Within DFT-HSE06, the intermetallic Mo₄Cr₅(110) surface in I4/mmm, No. 139 (18.9 Å thick) is found to have a calculated band gap of 0.00 eV.
Within PBEsol+DMFT, Hf incorporated on the Mo sublattice (Hf_{Mo}) in A15 Mo₃Ir (with 16.7% hafnium) is found to have a largest lasting moment of a d shell in the paramagnet of 0.149 μB and a largest instantaneous moment of a d shell of 1.778 μB.
The (010) facet of cesium silver niobium sulfide Cs₂AgNbS₄ in Fddd, No. 70 (14.1 Å thick) was studied in DFT-HSE06, where its ionization potential equals 5.23 eV.
Within DFT-HSE06, the (100) surface of RbHS in Cmcm (4.9 Å film) is found to have an ionization potential of 5.30 eV.
the intermetallic Fe₃Pt(100) surface in I4/mmm, No. 139 (5.5 Å thick) was studied in DFT-r2SCAN, where its surface energy equals 2.33 J/m2.
A neutral Al-on-P antisite in Al4PAs3 in I-42m (64-atom cell, from the pure elements) was studied in DFT-r2SCAN, where its formation energy equals 4.59 eV.
Pb incorporated on the Mg sublattice (Pb_{Mg}) in magnesium silicide Mg₂Si in Fm3̄m, No. 225 (1 out of 16) was studied in DFT-r2SCAN, where its lattice constant a equals 6.385 Å, its mean distance from the doped site to its 4 nearest neighbours equals 2.860 Å and its change in volume per atom equals 2.759 %.
Within WC, MnNi₄Si₄Ge₂ in C2, No. 5 (remark: doubtful: it includes the strain energy of another functional's geometry) is found to have an energy of mixing from MnNi4Ge6 and MnNi4Si6 in the I-42m structure of 5.791 meV/atom.
Within DFT-r2SCAN, InAl3P2Sb2 in Cm is found to have a hole mass (harmonic mean over directions) of 0.235 m_e, a shear modulus (Hill average) of 36.26 GPa, a Young's modulus (Hill average) of 91.63 GPa, a Poisson's ratio (Hill average) of 0.264, a Vickers hardness (empirical estimate) of 5.475 GPa and a longitudinal speed of sound in a polycrystal of 5.318 km/s.
Within DFT (LDA), vanadium incorporated on the La sublattice in lanthanum nickel oxide LaNiO₃ in R3̄c, No. 167 (1 out of 8) (remark: doubtful) is found to have a density of states within about 0.4 eV of the Fermi level of 0.434 states/eV per atom, a net spin moment of the cell of 0.000 μB and a largest spin moment on one atom of 0.000 μB.
the intermetallic TiNbWAl(110) surface in P4mm, No. 99 (11.5 Å thick) was studied in DFT-r2SCAN, where its mean distance to the nearest neighbour equals 2.709 Å, its distance between the film's outermost nuclei equals 9.483 Å and its shortest distance between two atoms equals 2.633 Å.
The (10-10) surface of Y2ZrIr3 in P63/mmc (4.9 Å film) was studied in DFT-HSE06, where its density of states within about 0.2 eV of the Fermi level equals 0.706 states/eV per atom.
ordered CuIn₀.₅Al₀.₅Te₂ in I4̄2m, No. 121 was studied in DD-r²SCANH, where its calculated widest gap near the Fermi level equals 1.163 eV and its calculated gap between filled and empty levels equals 1.163 eV.
The (110) surface of MoGeSi in P4/mmm (9.2 Å film) was studied in DFT (LDA), where its density of states within about 0.2 eV of the Fermi level equals 0.522 states/eV per atom.
the intermetallic CoPt₂Cu₂(112̄0) surface in R3m, No. 160 (5.3 Å thick) was studied in DFT-r2SCAN, where its magnetic moment equals 0.47 μB/atom.
Within DFT-r2SCAN, a neutral Al vacancy (site 1 of 6) in Ta2NbNi3Al6 in Cm (36-atom cell) (remark: doubtful: a label or description may not fit the structure that was computed) is found to have a mean outward shift of the defect site's first shell of neighbours of -0.160 Å.
the intermetallic Fe₂Co₂Pd(101) surface in I4/mmm, No. 139 (10.9 Å thick) was studied in optB88-vdW, where its magnetic moment equals 1.83 μB/atom.
Within DFT-PBEsol, a (112̄0) slab of Y₂CF₂ (approximately 7 Å thick, indexed in the unit cell of the ordered structure) is found to have an ionization potential of 3.04 eV.
S substituting for O in Zr4O in Pm-3m (1 in 7) was studied in DFT (LDA) (remark: doubtful: it includes the strain energy of another functional's geometry), where its substitution energy equals 3.34 eV.
A neutral Al vacancy (V_{Al}) (site 2 of 3) in intermetallic MoRu₄Al₃ in P4/mmm, No. 123 (32-atom simulation cell, with respect to the elemental phases) was studied in r²SCAN+D3(BJ), where its formation energy equals 4.80 eV.
Within MS0, the intermetallic TiZn₃(0001) surface in P6₃/mmc, No. 194 (10.7 Å thick) is found to have a density of states within about 0.2 eV of the Fermi level of 0.764 states/eV per atom.
Within WC, intermetallic NiCuAl in Cmcm, No. 63 is found to have a calculated band gap of 0.00 eV.
Within MS-PBEl, the (010) surface of Cd2SSe in Pmmn (11.0 Å film) is found to have an electron affinity of 4.72 eV.
Within rVV10, Sn2PtS4Se2 in Cm (remark: doubtful: it relaxed to a cell whose proportions differ from the given one's by over 8%) is found to have a formation energy of -0.43 eV/atom.